process Al(Me-amd)(C2H5)2_ad → Al(Me-amd)(C2H5)_ad + C2H5_ad on the Al/Ru-terminated RuAl(110) slab, Me-amd: N,N'-dimethylacetamidinate by rev-vdW-DF2 => Al-C separation at the saddle point for the dissociating bond 2.37 Å, transition-state imaginary-mode wavenumber with immobile slab atoms, sign dropped 105 cm-1, net Bader charge of the adsorbate at the transition state -0.34 e, ZPE difference between transition state and initial state -0.02 eV